intermetallic Cr₂IrAu₅ (I4/mmm); WC (remark: doubtful: it includes the strain energy of another functional's geometry); alloy formation enthalpy from the Pm-3m parent compounds CrIr₃ and CrAu₃: 109.7 meV/atom
Hf2TiSe4S2 (P-1); r2SCAN+D3(BJ); density: 6.220 g/cc; average nearest-neighbor distance ⟨dNN⟩: 2.522 angstrom; lattice parameter a: 6.300 angstrom; lattice parameter b: 6.315 angstrom; c-axis lattice parameter: 7.072 angstrom; mean bond length at the Se site for 3-fold coordination: 2.630 angstrom